According to r2SCAN+rVV10 with HSE06 band edges + a polaron self-interaction correction, a K atom occupying an In lattice site in cubic ordered In0.75Al0.25As [#215] (ordered compound, μi set to the pure elements) (remark: not converged with the cell's size; not checked against measurements) has a formation energy (EF = Eg/2) of 2.59 eV and a favoured charge state with the Fermi energy at the middle of the band gap of -1 e.

At the r2SCAN with HSE06 band edges level, a Si interstitial in zincblende zinc monosulfide [#216] (Δμi = 0 for all elements, relative to the elemental phases) (remark: a lower state may be missing; the guest may have taken a host atom's site; not checked against measurements) shows a formation energy (EF = Eg/2) of 4.51 eV and a favoured charge state with the Fermi energy at the middle of the band gap of 2 e.